crystal & space group & system & functional & remark & result \\
\hline
TiAgCuAl9 & P4mm & neutral Al vacancy (next to 8 Al, 2 Cu and 2 Ti), 24-atom cell & HSEsol & - & density of electronic states g(E) within roughly 0.4 eV on either side of the Fermi level 0.383 states/eV per atom \\
CaAuZn$_{3}$ & C2/c, monoclinic & - & r²SCAN+SOC & - & density of electronic states g(E) within roughly 0.4 eV on either side of the Fermi level 0.418 states/eV per atom \\
SrIrRh$_{2}$Ga$_{4}$ & R$\bar{3}$m, rhombohedral & $\mathrm{V_{Ir}}$[0], simulation box of 32 atoms & GGA-PBEsol & - & density of electronic states g(E) within roughly 0.4 eV on either side of the Fermi level 0.399 states/eV per atom \\
Au$_{7}$AgGa$_{2}$Sb$_{2}$ & I4/mmm, tetragonal & $\mathrm{V_{Au}}$[0] (12-fold site), simulation box of 24 atoms & r²SCAN+SOC & - & density of electronic states g(E) within roughly 0.4 eV on either side of the Fermi level 0.399 states/eV per atom \\
LaPtSn & P31m & Al substituting for Sn, 1 in 9 & HISS & - & density of electronic states g(E) within roughly 0.4 eV on either side of the Fermi level 0.211 states/eV per atom \\
LaCu4P3 & P4/mmm & - & SOGGA & - & density of electronic states g(E) within roughly 0.4 eV on either side of the Fermi level 0.354 states/eV per atom \\
Y$_{4}$Po$_{3}$Te & Pm$\bar{3}$m, cubic & - & GGA-PBEsol & - & density of electronic states g(E) within roughly 0.4 eV on either side of the Fermi level 0.601 states/eV per atom; Γ-point frequency of the computational cell's topmost phonon branch 160.1 cm-1 \\
Ca$_{2}$Pd$_{4}$SnSi$_{3}$ & P$\bar{4}$m2, tetragonal & $\mathrm{Ga_{Si}}$ (5-fold site), site fraction 1/12 & HISS & - & density of electronic states g(E) within roughly 0.4 eV on either side of the Fermi level 0.359 states/eV per atom \\
Sc$_{6}$Sn$_{2}$S & P$\bar{3}$m1, trigonal & - & r²SCAN & - & density of electronic states g(E) within roughly 0.4 eV on either side of the Fermi level 1.001 states/eV per atom \\
Y$_{2}$Ir$_{6}$Al$_{3}$B & P$\bar{6}$m2, hexagonal & - & rSCAN & - & density of electronic states g(E) within roughly 0.4 eV on either side of the Fermi level 0.457 states/eV per atom \\
BaCaRh2Ge2 & P4mm & Sb substituting for Ge (site 2 of 2), 1 in 8 & r²SCAN-L & doubtful: the average over energy may be far from the value at the Fermi level itself, and can even change the other way & density of electronic states g(E) within roughly 0.4 eV on either side of the Fermi level 0.528 states/eV per atom \\
SrPt$_{2}$GaAl & I$\bar{4}$m2, tetragonal & $\mathrm{Au_{Pt}}$, site fraction 1/10 & HISS & - & density of electronic states g(E) within roughly 0.4 eV on either side of the Fermi level 0.369 states/eV per atom \\